LAK run on tetragonal ZrTiZnGa [I-4m2, No. 119] finished: density of states within about 0.4 eV of the Fermi energy = 0.696 states/eV per atom
r2SCAN-L run on tetragonal HfRhPtAl [I-4m2, No. 119] finished: density of states within about 0.4 eV of the Fermi energy = 0.347 states/eV per atom
HISS run on triclinic TiSn3S5Se3 [P1, No. 1], neutral sulfur vacancy defect (VS) (site 5 of 5), 24-atom supercell finished: density of states within about 0.4 eV of the Fermi energy = 0.098 states/eV per atom
LDA run on orthorhombic TaW3S2Se6 [Pmm2, No. 25], neutral tungsten-on-sulfur antisite defect (WS), 24-atom supercell finished: density of states within about 0.4 eV of the Fermi energy = 0.141 states/eV per atom
GGA-PBEsol run on orthorhombic Sr2Ag5Zn5 [Pmmm, No. 47], zirconium at the strontium position (ZrSr) (next to 10 Ag and 8 Zn), 1 of 4 replaced finished: density of states within about 0.4 eV of the Fermi energy = 0.478 states/eV per atom
GGA-PBEsol run on tetragonal Ti2MnIr2CoAl2 [P-4m2, No. 115], rhenium at the manganese position (ReMn), 1 of 4 replaced finished: density of states within about 0.4 eV of the Fermi energy = 0.485 states/eV per atom, spin polarisation in the vicinity of the Fermi level = 17.11 %, cell spin magnetic moment = 0.295 μ_B, largest local magnetic moment (spin contribution) = 0.280 μ_B
r²SCAN run on tetragonal Zr2VPt [P4/mmm, No. 123] finished: density of states within about 0.4 eV of the Fermi energy = 1.022 states/eV per atom
MGGAC run on PdTi2Ge2 [P4/mbm], Pb substituting for Ge, 12.5% Pb finished: density of states within about 0.4 eV of the Fermi energy = 0.675 states/eV per atom
LDA run on hexagonal Mg2Ni3In3 [P6_3/mcm, No. 193], silicon at the indium position (SiIn), 1 of 12 replaced finished: density of states within about 0.4 eV of the Fermi energy = 0.390 states/eV per atom
GGA-PBEsol run on orthorhombic NiAl3 [Pmmm, No. 47] finished: density of states within about 0.4 eV of the Fermi energy = 0.415 states/eV per atom
r2SCAN+SOC run on tetragonal Zr3Te [P4/mmm, No. 123], phosphorus at the tellurium position (PTe), 1 of 8 replaced finished: density of states within about 0.4 eV of the Fermi energy = 0.833 states/eV per atom
GGA-PBEsol run on tetragonal Sn3HgMg4S6Te2 [I4mm, No. 107] finished: density of states within about 0.4 eV of the Fermi energy = 0.132 states/eV per atom
HISS run on tetragonal Mg2Ga5 [I4/mmm, No. 139], neutral gallium vacancy defect (VGa) (9-fold site), 28-atom supercell finished: density of states within about 0.4 eV of the Fermi energy = 0.280 states/eV per atom
HSE run on orthorhombic Ca2AgZn3Sn4 [C222, No. 21] finished: density of states within about 0.4 eV of the Fermi energy = 0.205 states/eV per atom
TASK run on cubic MgScPtCu [F-43m, No. 216], neutral copper vacancy defect (VCu), 32-atom supercell finished: density of states within about 0.4 eV of the Fermi energy = 0.522 states/eV per atom
GGA-PBEsol run on tetragonal TaIr2Ga [P4/mmm, No. 123] finished: density of states within about 0.4 eV of the Fermi energy = 0.419 states/eV per atom
r²SCAN run on triclinic Ta2Mo2C3 [P-1, No. 2], neutral molybdenum vacancy defect (VMo), 28-atom supercell finished: density of states within about 0.4 eV of the Fermi energy = 0.380 states/eV per atom
MS1 run on CsCl-type RuAl, bismuth at the ruthenium position (BiRu), 1 of 16 replaced finished: density of states within about 0.4 eV of the Fermi energy = 0.565 states/eV per atom
GGA-PBEsol run on tetragonal Ca2IrPd3Sn4 [P-4m2, No. 115], lead at the tin position (PbSn) (site 1 of 3), 1 of 16 replaced finished: density of states within about 0.4 eV of the Fermi energy = 0.462 states/eV per atom
r²SCAN run on hexagonal Zr5RuSb3 [P6_3/mcm, No. 193], silicon at the antimony position (SiSb), 1 of 12 replaced finished: density of states within about 0.4 eV of the Fermi energy = 0.643 states/eV per atom
GGA-PBEsol run on tetragonal Hf3Sc3Ru4Ni2 [I4/mmm, No. 139] finished: density of states within about 0.4 eV of the Fermi energy = 0.471 states/eV per atom, VRH shear modulus G = 79.22 GPa, E_VRH = 205.6 GPa, maximum zone-centre phonon frequency ω_max of the modelled cell = 291.0 cm^-1, ΔH_mix relative to Sc3Ru2Ni (P4/mmm) and Hf3Ru2Ni (P4/mmm) = -43.35 meV atom⁻¹, ν (Hill average) = 0.297
r²SCAN run on Hf2RhAl3 [R-3m] finished: density of states within about 0.4 eV of the Fermi energy = 0.678 states/eV per atom
MS0 run on orthorhombic Rh3Co4Ti [Pmm2, No. 25] finished: density of states within about 0.4 eV of the Fermi energy = 0.888 states/eV per atom, spin polarisation in the vicinity of the Fermi level = -13.57 %, largest local magnetic moment (spin contribution) = 1.888 μ_B
LDA run on monoclinic YZn12 [C2/m, No. 12], gold at the zinc position (AuZn) (site 3 of 3), 1 of 24 replaced finished: density of states within about 0.4 eV of the Fermi energy = 0.242 states/eV per atom
LDA run on PbCd2Sn2Te5 [Cm] finished: density of states within about 0.4 eV of the Fermi energy = 0.215 states/eV per atom
r²SCAN run on hexagonal W2Ru3Ir3 [P-6m2, No. 187], hafnium at the tungsten position (HfW) (site 1 of 2), 1 of 6 replaced finished: density of states within about 0.4 eV of the Fermi energy = 0.673 states/eV per atom
r²SCAN run on Ba3ScTi2O9 [P-3m1], neutral Ti vacancy, 30-atom cell finished: density of states within about 0.4 eV of the Fermi energy = 0.111 states/eV per atom, spin polarisation in the vicinity of the Fermi level = -41.95 %, cell spin magnetic moment = 6 μ_B, largest local magnetic moment (spin contribution) = 0.959 μ_B
GGA-PBEsol run on C15 TiCo2 [Fd-3m, No. 227], cadmium at the cobalt position (CdCo), 1 of 16 replaced finished: density of states within about 0.4 eV of the Fermi energy = 1.410 states/eV per atom, spin polarisation in the vicinity of the Fermi level = -1.19 %
LAK run on tetragonal ZrVMoGa4 [I-4m2, No. 119] finished: density of states within about 0.4 eV of the Fermi energy = 0.481 states/eV per atom
r2SCAN+rVV10 run on orthorhombic CrWN2 [Pmm2, No. 25], niobium at the tungsten position (NbW), 25% niobium, -1.6% biaxial epitaxial strain on (001), i.e. {10-10} referred to the hexagonal parent cell finished: density of states within about 0.4 eV of the Fermi energy = 0.563 states/eV per atom
r2SCAN+SOC run on tetragonal Sc2HfGa5 [I4mm, No. 107], neutral scandium vacancy defect (VSc), 64-atom supercell finished: density of states within about 0.4 eV of the Fermi energy = 0.434 states/eV per atom
r²SCAN run on Mg6IrPd2 [P-3m1], neutral Pd vacancy, 36-atom cell finished: density of states within about 0.4 eV of the Fermi energy = 0.339 states/eV per atom